First-principles data

compound	space group	case	method	remark	net spin moment of the cell [μB]	largest spin moment on one atom [μB]
cadmium gallium aluminum oxide CdGa$_{5}$Al$_{5}$O$_{16}$	Cm, monoclinic	Zn atom occupying a Ga lattice site (site 3 of 4), 1 in 5	GGA-PBEsol	-	0.997	0.175
gadolinium tantalate	P2/c, monoclinic	Ti atom occupying a Gd lattice site, 1 in 4	GGA-PBEsol	-	22	6.782
spinel GeCu2O4	I41/amd	Nb substituting for Cu, 1 in 8	r²SCAN	doubtful	0.396	0.664
sodium silver chloride Na$_{2}$AgCl$_{3}$	I4/mmm, tetragonal	neutral vacant Na site, 30-atom cell	GGA-PBEsol	doubtful	0.165	0.016